{"formula": "V4TaHf", "sg": "F-43m", "xc": "DFT-PBEsol", "near-Fermi-level density of states (DOS, window half-width ≈ 0.2 eV) [states/eV per atom]": 1.794}